Calculated properties

## Ge1 Se2 in P-3m1, No. 164, two-dimensional crystal, layer count 4
rev-vdW-DF2 results
density of states within about 0.2 eV of the Fermi level: 0.302 states/eV per atom

## In3 Ni2 in P-3m1, No. 164, (0001) surface, 5.3 Å thick
DFT (LDA) results
density of states within about 0.2 eV of the Fermi level: 0.685 states/eV per atom

## hcp Ni, (0001) surface, 8.2 Å thick
DFT (LDA) results
density of states within about 0.2 eV of the Fermi level: 1.963 states/eV per atom
spin polarisation near the Fermi level: -81.81 %
largest spin moment on one atom: 0.629 μB

## TiMoS4 in Cm
DFT (LDA) results
density of states within about 0.2 eV of the Fermi level: 0.587 states/eV per atom
shear modulus (Hill average): 36.97 GPa
Young's modulus (Hill average): 93.82 GPa

## Au2 Ba1 Mn1 in P4/mmm, No. 123
rVV10 results
density of states within about 0.2 eV of the Fermi level: 0.642 states/eV per atom
mean Fermi velocity: 4.762 10⁵ m/s
spin polarisation near the Fermi level: -42.32 %
largest spin moment on one atom: 3.899 μB

## BeSiCTe in R3m, sheet, 2 layers
PBE+D3(BJ) results
density of states within about 0.2 eV of the Fermi level: 0.190 states/eV per atom

## Cu1 O1 in P42/mmc, No. 131, (101) surface, 7.6 Å thick
PBE+D3(BJ) results
density of states within about 0.2 eV of the Fermi level: 0.671 states/eV per atom

## Al1 P1, film, in (110) orientation,, approximately 12 Å thick, with Sb on the outermost P sites
DFT-PBEsol results
density of states within about 0.2 eV of the Fermi level: 0.086 states/eV per atom

## Pd1 Pt1 Si2 in Pmc21, No. 26, (010) surface, 12.2 Å thick
revPBE results
density of states within about 0.2 eV of the Fermi level: 0.442 states/eV per atom

## Ba1 Bi1 Hf1 Sb1 in R3m, No. 160
optB88-vdW results
density of states within about 0.2 eV of the Fermi level: 0.235 states/eV per atom
mean Fermi velocity: 5.604 10⁵ m/s

## PdNiSi2 in P21/m
DFT-PBE results
density of states within about 0.2 eV of the Fermi level: 0.327 states/eV per atom

## Ag1 Co1 in R-3m, No. 166, (11-20) surface, 5.3 Å thick
DFT-PBE results
density of states within about 0.2 eV of the Fermi level: 1.141 states/eV per atom
spin polarisation near the Fermi level: -70.44 %
largest spin moment on one atom: 1.933 μB